First-principles data

1. Bi4Ru2O11 (P-1), (010) surface, ending in BiO over O and Bi, from the bulk band edges: r2SCAN VBM depth below vacuum 4.91 eV
2. Lu₂Cu₂O₅(0 0 1) slab (No. 33), outermost layer half a layer of O, subsurface Cu, from the bulk band edges: HSE06 VBM depth below vacuum 6.98 eV
3. lead selenide(1 3 1) slab (No. 63), outermost layer PbSe, subsurface PbSe, from the bulk band edges: HSE06 VBM depth below vacuum 4.99 eV
4. manganese(II) arsenate(1 0 -4) slab (No. 14), outermost layer half a layer of O, subsurface half a layer of O and O, from the bulk band edges: HSE06 VBM depth below vacuum 7.43 eV
5. CuAlTeS(1 1 0) slab (No. 24), outermost layer CuAlTe₂, subsurface CuAlS₂, from the bulk band edges: HSE06 VBM depth below vacuum 5.83 eV
6. YRhO₃(1 0 0) slab (No. 62), outermost layer 2 O, subsurface Y, from the bulk band edges: HSE06 VBM depth below vacuum 5.67 eV
7. bismuth titanate(0 1 0) slab (No. 7), outermost layer O, subsurface 3 O, from the bulk band edges: HSE06 VBM depth below vacuum 7.13 eV
8. simmonsite Na₂LiAlF₆(0 1 0) slab, outermost layer F, subsurface F, from the bulk band edges: HSE06 VBM depth below vacuum 10.90 eV
9. CaMg₂Sb₂(10-12) slab (No. 164), outermost layer half a layer of Ca, subsurface Mg, from the bulk band edges: HSE06 VBM depth below vacuum 3.67 eV
10. K2NaAlP2 (Ibam), (011) surface, ending in P over K, from the bulk band edges: HSE06 VBM depth below vacuum 4.11 eV
11. BaSr₅Te₆(1 3 1) slab (No. 12), outermost layer BaSr₅Te₆, subsurface BaSr₅Te₆, from the bulk band edges: r2SCAN+rVV10 VBM depth below vacuum 4.65 eV
12. Sr7Mn4O12 (P21/c), (011) surface, ending in half a plane of O over O, from the bulk band edges: HSE06 VBM depth below vacuum 4.00 eV